{"compound": "Ca2MgBiH4", "space_group": "P4/mmm", "method": "PBE", "magnetic moment per atom [μ_B/atom]": 0.00}
{"compound": "tetragonal Tl2ZnI4", "space_group": "I-42m, No. 121", "method": "r2SCAN+rVV10", "magnetic moment per atom [μ_B/atom]": 0.00}
{"compound": "tetragonal Cs2MnAuAs", "space_group": "P4/nmm, No. 129", "method": "r2SCAN+rVV10", "magnetic moment per atom [μ_B/atom]": 0.00}
{"compound": "tetragonal ordered Mg0.5Zn0.5Pd", "space_group": "P4/mmm, No. 123", "method": "r²SCAN", "magnetic moment per atom [μ_B/atom]": 0.00}
{"compound": "tetragonal Li2CdSnS4", "space_group": "I-42m, No. 121", "method": "r²SCAN", "magnetic moment per atom [μ_B/atom]": 0.00}
{"compound": "tetragonal CuCl", "space_group": "I4/m, No. 87", "method": "r2SCAN+rVV10", "magnetic moment per atom [μ_B/atom]": 0.00}
{"compound": "tetragonal Pb3IF5", "space_group": "P4/nmm, No. 129", "method": "r2SCAN+rVV10", "magnetic moment per atom [μ_B/atom]": 0.00}
{"compound": "tetragonal MgAu2Sn", "space_group": "P4/mmm, No. 123", "method": "r²SCAN", "magnetic moment per atom [μ_B/atom]": 0.00}